Simulation summary

Crystal & Theory & Remark & Hole barrier [eV] \\
\hline
crystalline Zr₃AlN₄/amorphous ZrO₂ interface & r2SCAN with HSE06 band edges & a learned potential made the glass; doubtful & 2.709 \\
largely disordered Tl₃Nb/amorphous HfO₂ interface, interfacial oxygen 2 nm⁻² & r2SCAN with HSE06 band edges & a learned potential made the glass; doubtful & 3.831 \\